According to r2SCAN meta-GGA, Al-site Cl in the Σ5 (210)/[001] symmetric tilt GB of NiAl with the CsCl structure (solute coverage 2.73 atoms/nm²) has a shortest Cl-Ni distance of 2.23 Å, a Bader charge of the Cl solute of -0.63 e and an expansion normal to the boundary, relative to the clean one of 0.12 Å.